According to DFT (PBEsol), Al₆GaAs₇ in I-4m2, tetragonal has a direction-averaged hole mass mh (harmonic mean) of 0.213 m0.
According to AM05, GeBi₄Te₇ in P-3m1, trigonal (under 3 GPa pressure) has a direction-averaged hole mass mh (harmonic mean) of 0.043 m0.
At the vdW-DF2 level, HgMg₃STe₃ in Pmm2, orthorhombic (-1% axial strain in the [100] direction) shows a direction-averaged hole mass mh (harmonic mean) of 0.345 m0.
According to DFT (PBEsol), Zr₂HfSr₃O₉ in P4/mmm, tetragonal (remark: doubtful) has a direction-averaged hole mass mh (harmonic mean) of 1.227 m0.
According to GFN1-xTB (tight binding), MoW₃Se₈ in P-6m2, hexagonal (+1% axial strain in the [11-20] direction) has a direction-averaged hole mass mh (harmonic mean) of 0.771 m0, an elastic strain energy of 0.935 meV atom⁻¹ and an applied uniaxial stress (σ > 0 for tension) of 1.552 GPa.
At the DFT (PBE) level, ZrHfSr₂O₆ in P4/mcc, tetragonal (remark: doubtful) shows a direction-averaged hole mass mh (harmonic mean) of 2.503 m0.
As measured, GaP (F-43m) has a hole mass of 0.5 m_e (zincblende, 300 K). At the DFT (LDA) level, zincblende GaP shows a direction-averaged hole mass mh (harmonic mean) of 0.198 m0.
At the DFT (PBE) level, MoWPb₂O₈ in I-4, tetragonal shows a direction-averaged hole mass mh (harmonic mean) of 1.540 m0.